Ni3RuSi2 (Pmc21) | r2SCAN+rVV10 | r2SCAN+rVV10 work of adhesion Wad with Ru(0001) 4.88 J m⁻² | wetting ratio with the ruthenium (0001) surface calculated using r2SCAN with the rVV10 van der Waals correction 0.757
Hf3C2Sb (P63/mmc, no. 194) | r2SCAN+rVV10 | r2SCAN+rVV10 work of adhesion Wad with Ru(0001) 5.26 J m⁻²
NiAlGe (F-43m), partner: Ru(0001), face: (1 0 0) | r2SCAN+rVV10 | r2SCAN+rVV10 work of adhesion Wad with Ru(0001) 4.19 J m⁻² | wetting ratio with the ruthenium (0001) surface calculated using r2SCAN with the rVV10 van der Waals correction 0.649